Computed values

Within DFT-HSE06, a C vacancy with added 4 H near the interface of SiO2 on the polar faces of 4H-SiC (3.8 Å into the 4H-SiC from interface 1, the Si face, (0001), of 4H-SiC against SiO2) (remark: one site in one model; shallow levels aren't counted) is found to have a most stable defect charge state at the valence-band edge of 4H-SiC of 2 e and a lowest-formation-energy charge state at the 4H-SiC conduction band minimum of 0.00 e.